WC gives TiMn2In (P4/mmm) (remark: doubtful) a volume of 14.4 Å³/atom. PET-MAD-S 1.6 (machine-learned potential) gives Pb3SnS4 (Pm-3m) a longitudinal speed of sound in a polycrystal of 3.703 km/s, a transverse speed of sound in a polycrystal of 2.020 km/s and an elastic Debye temperature of 225.6 K. HSEsol predicts that L12 uranium trialuminide (remark: not the ground state; doubtful) has a lowest optical phonon at the zone centre (negative if imaginary) of 173.4 cm⁻¹. SevenNet-0 (machine-learned potential) predicts that LiPd2 (Fd-3m) has a bulk modulus of 117 GPa. DFT (PBEsol) predicts that RbScGaF7 (Immm) has an onset of strong absorption (10 per μm) of 6.662 eV, a reflectance at 589 nm of 5.324 %, a refractive index at 589 nm of 1.600, an extinction coefficient at 589 nm of 0.000, a refractive index at 193 nm of 1.962 and an extinction coefficient at 193 nm of 0.109. DFT-LDA gives SrPtO3 (Imma) (remark: doubtful: it includes the strain energy of another functional's geometry) an energy of formation of -1.85 eV/atom. DFT (PBEsol) predicts that CuGeSiP3 (Cm) ((100) in-plane biaxial strain of -2.25%) has a density of states within about 0.4 eV of the Fermi level of 0.196 states/eV per atom, an energy relative to the unstrained cell of 10.49 meV/atom and a mean in-plane stress, positive in tension of -4.160 GPa. r2SCAN+D3(BJ) predicts that ZrTaSTe3 (P3m1) ((0001) in-plane biaxial strain of +3%) has a lattice constant a of 3.845 Å, a lattice constant c of 13.00 Å, a density of 6.856 g/cm³, a mean distance to the nearest neighbour of 2.761 Å, a shortest distance from Te to its first shell of neighbours of 2.843 Å and a longest distance from Te to its first shell of neighbours of 2.881 Å. N12 gives ZrVMo2N4 (P-1) (remark: doubtful: the cells may differ in a second way, such as a distortion that only some of them made, so their differences needn't come from the stated change) a density of states within about 0.4 eV of the Fermi level of 0.404 states/eV per atom. PBEsol+D3(BJ) predicts that CaSbO3 (R-3) (remark: doubtful) has a hole mass (harmonic mean over directions) of 1.320 m_e. DFT (PBEsol) predicts that La2Pt2CuAuZn4 (P-4m2) (+0.75% uniaxial deformation along [110]) has a density of states within about 0.2 eV of the Fermi level of 0.545 states/eV per atom, an energy relative to the unstrained cell of 0.161 meV/atom and a uniaxial stress, positive in tension of 0.223 GPa. r2SCAN meta-GGA gives rutile tungsten(IV) oxide ((100) in-plane biaxial strain of +0.5%) a density of states within about 0.2 eV of the Fermi level of 0.303 states/eV per atom, an energy relative to the unstrained cell of 0.576 meV/atom and a mean in-plane stress, positive in tension of 1.872 GPa. r2SCAN+D3(BJ)-ATM predicts that C8H4N2Se2 (P2_1/c) has a volume of 12.4 Å³/atom. DFT (PBEsol) gives Mo4CrSi3 (I4/mcm) ((100) in-plane biaxial strain of -0.5%) a calculated band gap of 0.00 eV. mBEEF gives Pt3Ni5Ge3Si5 (Cm) (remark: doubtful: it includes the strain energy of another functional's geometry) an energy of formation of -0.51 eV/atom. rev-vdW-DF2 predicts that 2H-NbS2 (P63/mmc) (+1.5% uniaxial strain along [1-100], other dimensions held) has a density of states within about 0.2 eV of the Fermi level of 0.928 states/eV per atom, an energy relative to the unstrained cell of 2.154 meV/atom and a uniaxial stress, positive in tension of 2.629 GPa. r2SCAN meta-GGA predicts that SnPtS4 (P-4m2) (under uniaxial strain of +3% in the [001] direction, other dimensions fixed) has a calculated band gap of 1.60 eV. DFT (PBEsol) predicts that InGaWO6 (P-31c) (-0.5% uniaxial strain along [0001]) has a volume of 11.4 Å³/atom. HSE06+D3 predicts that C6H10Cl4N4Pd (P-1) (constrained to the C6H10Cl4N4Ni lattice) has a mean distance to the nearest neighbour of 1.272 Å and a mean distance from the Pd site to its 4 nearest neighbours of 2.299 Å. GFN1-xTB (tight binding) predicts that HfSi3C4 (P-43m) (Imm2 atomic arrangement with 50% mixed pairs) has a volume of 12.4 Å³/atom. mTASK gives Lu3O4Br (P4/mmm) a mean electron mass of 0.45 m_e. r2SCAN meta-GGA predicts that Li6PO5I (F-43m) has an energy of formation of -2.32 eV/atom. r2SCAN meta-GGA predicts that C4Si (R3m) (-2.4% uniaxial strain along [0001]) has a volume of 7.4 Å³/atom. SevenNet-l3i5+D3(BJ) (machine-learned potential) predicts that C4F6 (R-3m) ((0001) in-plane biaxial strain of +3%, no out-of-plane cell relaxation) has an energy relative to the unstrained cell of 1.738 meV/atom and a mean in-plane stress, positive in tension of 0.646 GPa. DFT (PBEsol) gives NaHgSe (C2/m) (-1% uniaxial deformation along [001]) a hole mass (harmonic mean over directions) of 0.452 m_e, an energy relative to the unstrained cell of 0.158 meV/atom and a uniaxial stress, positive in tension of -0.128 GPa. DFT (PBEsol) predicts that CdZn4S2Se3 (Imm2) (remark: without LO-TO splitting) has a top optical phonon of 308 cm-1. DFT (PBEsol) gives BaSrIr2Rh4In8 (P2/m) a density of states within about 0.4 eV of the Fermi level of 0.526 states/eV per atom. B3LYP predicts that MnSn2O2Cl2 (C2/m) (120° spin spiral) has a net moment of 0.00 μB/atom. r2SCAN meta-GGA predicts that MnPd2PtNi4 (P4/mmm) has a density of states within about 0.2 eV of the Fermi level of 0.990 states/eV per atom, a spin polarisation near the Fermi level of -67.62 %, a shear modulus (Hill average) of 77.43 GPa, a Young's modulus (Hill average) of 204.4 GPa, an elastic constant C11 of 267.8 GPa and an elastic constant C12 of 148.2 GPa. r2SCAN meta-GGA gives In3AlNP3 (Amm2) an elastic Debye temperature of 328.9 K. PET-OMat-S (machine-learned potential) gives CoNi5Ir (I4mm) a lowest optical phonon at the zone centre (negative if imaginary) of 79.67 cm⁻¹. DFT (PBEsol) gives PbGa2 (I4/mmm) a density of states within about 0.2 eV of the Fermi level of 0.459 states/eV per atom, a shear modulus (Hill average) of 8.63 GPa, a Young's modulus (Hill average) of 24.54 GPa, an elastic constant C11 of 59.06 GPa, an elastic constant C12 of 48.20 GPa and an elastic constant C13 of 49.31 GPa.